Simulation summary

When monoclinic magnesium cadmium zinc sulfide (MgCdZn2S4) (Pm, monoclinic) is calculated with DFT (PBEsol), the mean S-site bond distance (CN = 4) is 2.407 Å.

We ran DFT (PBE) on monoclinic ordered Mg0.375Zn0.625S (Pm, monoclinic) and found that its mean S-site bond distance (CN = 4) is 2.402 Å.